Calculated properties

gaseous Ni(CO), name: carbonylnickel by PBE0-D3(BJ)//ωB97X-D3(BJ) (remark: not checked against measurements; the double hybrid and the other functionals disagree) => IE_v 7.60 eV